HSE06 predicts that Sn₄PbZnNa₂ (P1) has a calculated least direct gap of 0.73 eV.

PBE0 predicts that Lu₂O₃ (Immm) has a calculated least direct gap of 4.83 eV and a density of 8.27 g/cm³. Experimentally, Lu2O3 (Ia-3) has a density of 9.41 g/cm³. Experimentally, Lu2O3 (cubic, Ia-3) has a band gap of 5.8 eV.

r²SCAN+U gives VGaO₄ (P1̄) a calculated least direct gap of 2.41 eV.

HSE06 gives ZnCaBr₄ (Pnma) a calculated least direct gap of 4.85 eV and a calculated band gap with spin-orbit coupling of 4.75 eV.